Simulation summary

1. Be2SnGeAs4 (I-4): HSE06 theoretical bandgap energy 1.30 eV
2. VSe2O6 (P4cc): HSE06 theoretical bandgap energy 3.36 eV
3. Rb3U2HfTe6 (C2/m): HSE06 theoretical bandgap energy 0.00 eV
4. GdSc2Se4 (P2/m): r2SCAN+rVV10 theoretical bandgap energy 0.00 eV
5. Cu2HgSnTe2Se2 (C2): HSE06 theoretical bandgap energy 0.37 eV
6. Ga5I4Br (I4): HSE06 theoretical bandgap energy 1.81 eV
7. CsTl2IrBr8 (P2/m): HSE06 theoretical bandgap energy 0.00 eV
8. Ag2PF6 (C2/c): HSE06 theoretical bandgap energy 0.00 eV
9. Ag6AtCl5 (C2/m): HSE06 theoretical bandgap energy 1.83 eV
10. K2FeCr2O8·2H2O (P-1): HSE06 theoretical bandgap energy 1.82 eV
11. Rb3Ag(PO4)2 (P-1): HSE06 theoretical bandgap energy 2.15 eV
12. Hf2ON2 (P21/c): HSE06 theoretical bandgap energy 3.31 eV
13. SrPuO3 (Pnma): r2SCAN theoretical bandgap energy 0.73 eV
14. Na2CdSiS4 (I-4): r2SCAN theoretical bandgap energy 3.26 eV
15. Ag6CrF12 (R-3): HSE06 theoretical bandgap energy 0.20 eV
16. BaLaAgTe3 (Cmcm): HSE06 theoretical bandgap energy 1.57 eV
17. PdRuF6 (P-31c): HSE06 theoretical bandgap energy 2.29 eV
18. RbGaAs (C2/m): HSE06 theoretical bandgap energy 0.83 eV
19. Pt2HfO6 (P-31m): HSE06 theoretical bandgap energy 3.30 eV
20. La12Ga5Sn (Immm): r2SCAN theoretical bandgap energy 0.00 eV
21. LaPt2Ga5 (Immm): r2SCAN theoretical bandgap energy 0.00 eV
22. PrPtF7 (P21/c): r2SCAN (remark: 4f levels left out) theoretical bandgap energy 3.07 eV
23. LiMgCoF6 (P42nm): HSE06 theoretical bandgap energy 4.29 eV
24. Ni5ZrO4(BO3)2 (Pmc21): HSE06 theoretical bandgap energy 2.97 eV